compound; symmetry; case; method; remark; result
koettigite (Zn3(AsO4)2·8H2O); -; -; r2SCAN+rVV10 and r2SCAN; -; "electron Frohlich coupling 1.99; electron polaron binding 149 meV; electron polaron mass 0.64 m_e; hole Frohlich coupling 9.07; mean longitudinal polar phonon 73 meV"
ordered ZnSn0.5Si0.5P2; I-4; at 600 kelvin; r²SCAN; -; "frequency below which heat is carried in 100 nm grains (50%) 63 cm-1; frequency below which heat is carried in 100 nm grains (90%) 119 cm-1"
cesium metazirconate; Cmcm; -; HSE; -; "electronic permittivity 3.19; refractive index 1.79; birefringence 0.057; reflectance below the gap 0.080; electronic polarisability 13.2 Å³ per formula unit"
K3VO8C; Cm; -; r²SCAN; signs depend on the cell's orientation; "Pockels coefficient (r33) -1.52 pm/V; Pockels coefficient (r53) -1.13 pm/V; Pockels coefficient (r62) 0.99 pm/V; Pockels coefficient (r21) 0.42 pm/V"